With r2SCAN0, we obtain for Tl5TaO5 (Cmc21) an electronic band gap at the r2SCAN0 level of 2.85 eV.